Calculated properties

When NpTlCsBr6 in P-31c is calculated with r2SCAN+U, the mean Bader charge (Cs) is 0.88 e, the mean Bader charge (Tl) is 0.76 e, the mean Bader charge (Np) is 2.18 e and the mean Bader charge (Br) is -0.64 e.
When GaTiRu2 in P4/mmm is calculated with r2SCAN, the mean Bader charge (Ru) is -0.90 e, the mean Bader charge (Ti) is 1.46 e and the mean Bader charge (Ga) is 0.33 e.